* ordered Sn0.375Si0.625 (space group Pm, No. 6), boron substitutional on silicon (site 10 of 10), 10% B substitution: r2SCAN length of lattice vector a 7.038 angstrom, b lattice parameter 4.023 angstrom, length of lattice vector c 13.65 angstrom, average distance from the dopant site to its 4 nearest neighbors 2.241 angstrom, per-atom volume change ΔV/V0 -5.329 %
* Ta2AgSb3 (space group P-4m2, No. 115), magnesium substitutional on silver, site fraction 1/4: PBEsol length of lattice vector a 3.835 angstrom, length of lattice vector c 8.329 angstrom, average distance from the dopant site to its 8 nearest neighbors 2.827 angstrom, per-atom volume change ΔV/V0 0.297 %
* Pb3Si3N8 (space group P-6): revPBE (remark: doubtful: it includes the strain energy of another functional's geometry) formation energy 0.34 eV per atom
* ReSTe (space group R3m): LDA (VWN) density of states within about 0.2 eV of the Fermi energy 0.744 states/eV per atom, mean Fermi speed 3.246 10⁵ m/s
* Ru2CrZr (space group P4/mmm, No. 123), (110) facet, 6.7 Å slab: PBE magnetic moment 0.52 μ_B/atom
* GaIn2Sb3 (space group P3m1, No. 156), (11-20) facet, 4.5 Å slab: PBEsol CBM depth below vacuum 3.83 eV
* FeCo, (11-20)-oriented film, approximately 9 Å thick, with Mo on the outermost Fe sites: r2SCAN+rVV10 (remark: doubtful) magnetic moment 1.55 μ_B/atom
* Nb2AsP (space group Imm2): PBE length of lattice vector a 3.385 angstrom, b lattice parameter 3.433 angstrom, length of lattice vector c 11.60 angstrom
* AlB2-type Al2Th, (11-20) facet, 8.8 Å slab: r2SCAN computed energy band gap 0.00 eV
* WNb2TaO8 (space group Cmm2, No. 35), antimony substitutional on niobium (site 2 of 2), 25% Sb substitution: PBEsol density of states within about 0.4 eV of the Fermi energy 0.352 states/eV per atom
* SnCoO3 (space group R-3, No. 148): PBE maximum local spin moment 2.677 μ_B
* rock-salt YO, (001) facet, 7.2 Å slab: PBE surface energy γ 0.75 J m-2
* MoAlNb (space group P3m1, No. 156), (11-20) facet, 6.8 Å slab: revPBE density of states within about 0.2 eV of the Fermi energy 0.797 states/eV per atom
* TiO2 (space group Fd-3m), Ga substituting for Ti, 1 in 8: SevenNet-l3i5 (machine-learned potential) substitution energy 4.92 eV
* SnNiZr half-Heusler: PBEsol computed largest spacing between adjacent energy levels near the Fermi level 0.498 eV, computed HOMO-LUMO energy gap ΔEHL 0.498 eV [experiment: band gap = 0.66 eV (half-Heusler, single crystal, ARPES)]
* AlGa3InSb5 (space group Imm2, No. 44), neutral aluminum-on-antimony antisite (site 5 of 5), 30-atom simulation cell, with respect to the elemental phases: PBE E_form 1.54 eV
* BiSbSeTe2 (space group R3m), sheet, 1 layer: HSEsol computed lowest direct bandgap 1.428 eV
* MoWSTe3 (space group Cm, No. 8), 2D form, 3 layers thick: LDA (remark: doubtful) CBM depth below vacuum 4.92 eV
* NbRuO4 (space group Cmmm, No. 65): PBEsol density of states within about 0.4 eV of the Fermi energy 0.652 states/eV per atom, spin polarisation in the vicinity of the Fermi level -6.85 %
* Ti3O (space group P-31c), Cl substituting for O (site 1 of 2), 1 in 12: r2SCAN length of lattice vector a 5.161 angstrom, length of lattice vector c 9.547 angstrom, average distance from the dopant site to its 6 nearest neighbors 2.295 angstrom, per-atom volume change ΔV/V0 1.947 %
* PtRb2Cl3Br3 (space group R3m, No. 160): r2SCAN+D3(BJ) electron effective mass 0.73 m₀
* Sn2GeSeTe2 (space group P3m1, No. 156), (11-20) facet, 6.5 Å slab: PBE surface energy γ 0.29 J m-2
* InAl3AsBi3 (space group Cm, No. 8), (010) facet, 4.4 Å slab: HSE06 ionization energy 5.12 eV
* Al3P2As (space group P3m1, No. 156), (11-20) facet, 3.9 Å slab: LDA ionization energy 6.05 eV